{"compound": "Ag2GaBSSe3", "space_group": "P1, #1", "system": "(001) in-plane biaxial strain of -1%", "method": "DD-RSH-CAM", "calculated Eg [eV]": 2.50}
{"compound": "Ti2MoGe2", "space_group": "C2/m, #12", "method": "HSE06", "volume [Å³ per atom]": 16.1}
{"compound": "SrAcInO4", "space_group": "I4mm, #107", "method": "SevenNet-0+D3(BJ) (machine-learned potential)", "remark": "without LO-TO splitting", "highest Γ-point phonon frequency [cm-1]": 664}
{"compound": "Ti3GeO8", "space_group": "Pmmm, #47", "system": "lattice fixed to that of Sn3GeO8", "method": "evGW@r²SCAN", "calculated Eg [eV]": 2.84}
{"compound": "CaAuF5", "space_group": "P-1, #2", "method": "HSE06", "calculated minimum direct energy gap [eV]": 4.800}
{"compound": "InGeTe2", "space_group": "R-3m", "system": "+1% uniaxial strain along [1-100], other dimensions held", "method": "LDA", "lowest optical phonon frequency at Γ (imaginary shown as negative) [cm-1]": 50.50}
{"compound": "ordered GaSe0.75S1.25", "space_group": "P1, #1", "method": "HSE06", "calculated Eg [eV]": 1.91}
{"compound": "Nb4RuMo3", "space_group": "P4/mmm, #123", "method": "HSE06", "N(E) within ~0.2 eV of EF [states/eV per atom]": 0.457}
{"compound": "TiAl3-type VPd3", "system": "(001) in-plane biaxial strain of -1%", "method": "r²SCAN", "unit-cell edge length a [angstrom]": 3.817, "unit-cell edge length c [angstrom]": 7.872, "mass density [g cm⁻³]": 10.72, "mean distance to the closest neighbouring atom [angstrom]": 2.699, "d_min(V–first shell) [angstrom]": 2.699, "distance from vanadium to the furthest atom in its first coordination sphere [angstrom]": 2.741, "experiment": "unstrained VPd3 (D022, I4/mmm): a = 3.847, c = 7.753 Å"}
{"compound": "FeInAl2", "space_group": "I4/mmm, #139", "method": "PBEsol", "mass density [g cm⁻³]": 6.211, "mean distance to the closest neighbouring atom [angstrom]": 2.753, "unit-cell edge length a [angstrom]": 3.893, "unit-cell edge length c [angstrom]": 7.924, "average distance from the Fe site to its 12 nearest neighbors [angstrom]": 2.769}
{"compound": "ordered Cd0.25Zn0.75Se", "space_group": "P-4m2, #115", "system": "(110) in-plane biaxial strain of +1.5%", "method": "LDA", "volume [Å³ per atom]": 23.4}
{"compound": "ZrTiS6", "space_group": "Pm", "method": "r²SCAN+D3(BJ)", "volume [Å³ per atom]": 19.7}